{"compound": "Pb5Sn2S5Se2", "space_group": "Cm", "system": "neutral S vacancy (site 5 of 5), 42-atom cell", "method": "r2SCAN", "calculated maximum bandgap in the neighbourhood of the Fermi energy [eV]": 0.342, "calculated HOMO-LUMO energy gap ΔEHL [eV]": 0.342}